When an H atom (of a hydroxyl; nearest O at 0.968 and 2.53 Å; its O has In at 2.06 Å (which has 4 O), In at 2.30 Å (5 O)) at interstitial H (charge +1; as a hydroxyl; nearest metals In at 2.6 Å, In at 2.6 Å, Zn at 3.7 Å, Zn at 3.7 Å and Zn at 3.8 Å) in a-InGaZnO4 at a low density of 4.75 g/cm³ is calculated with r²SCAN (remark: such values missed their lab check, which had only other elements; a learned potential made the glass), the quadrupolar coupling C_Q(²H) is 0.298 MHz and the η (EFG) is 0.09.